First-principles data

[DFT-PBEsol] Ti-Co-Al compound Ti3Co4Al in P4/mmm: average DOS within approximately ±0.4 eV of the Fermi level = 0.875 states/eV per atom, electron spin polarization in an energy window around E_F = 19.11 %, maximum local spin moment = 0.698 Bohr magnetons
[TM] Ba2C2Br in C2/c (remark: doubtful: the average over energy may be far from the value at the Fermi level itself, and can even change the other way): average DOS within approximately ±0.4 eV of the Fermi level = 0.364 states/eV per atom
[DFT-r2SCAN] Co-Mg-In compound CoMg2In2 in P4/mmm: average DOS within approximately ±0.4 eV of the Fermi level = 0.449 states/eV per atom
[DFT-PBEsol] cobalt gallium germanide (Co3GaGe2) in P6/mmm, neutral O interstitial, 36-atom cell: average DOS within approximately ±0.4 eV of the Fermi level = 0.795 states/eV per atom, maximum local spin moment = 0.253 Bohr magnetons